Al2PSb [R3m], +1.5% axial strain in the [0001] direction | HSE | length of lattice vector a 4.097 Å | lattice constant c 41.09 Å | ρ 3.447 g/cm³ | mean nearest-neighbor separation 2.477 Å | shortest Al nearest-neighbour distance 2.390 Å | longest Al–neighbour distance in the first coordination sphere 2.681 Å
K2ClBr [P4/mmm] | SCAN+rVV10 | calculated bandgap 5.34 eV
TiGaB [P-6m2], +1% (0001) biaxial strain | GGA-PBEsol | V/N 12.1 Å³ per atom
YAlSe3 [P3m1] | r²SCAN+D3(BJ) | ρ 4.420 g/cm³ | mean nearest-neighbor separation 2.521 Å | length of lattice vector a 3.994 Å | lattice constant c 9.592 Å | ⟨d⟩ from the Al site to its 4 NNs 2.449 Å